DFT results

With derived from the RPA on formation and cohesion (on r²SCAN's orbitals), we obtain for InAlSi2S6 (R3) a formation energy per S atom by the RPA of -1.40 eV.